Computed values

1. GeSi9 (Cm), +2% uniaxial strain along [010]: PBEsol unit-cell edge length a 12.76 Å, length of lattice vector b 3.941 Å, unit cell dimension c 9.413 Å, mass density 2.632 g/cm3, mean nearest-neighbour (NN) spacing 2.358 Å, minimum first-shell coordination distance d_min of Ge 2.399 Å
2. Pt2 Se6 Ti1 (#164), (0001)-plane biaxial strain: -2.4%: PBE+D3(BJ) unit-cell edge length a 3.598 Å, unit cell dimension c 16.12 Å, mass density 8.375 g/cm3, mean nearest-neighbour (NN) spacing 2.517 Å, minimum first-shell coordination distance d_min of Ti 2.568 Å, longest Ti bond length in the first coordination shell 2.568 Å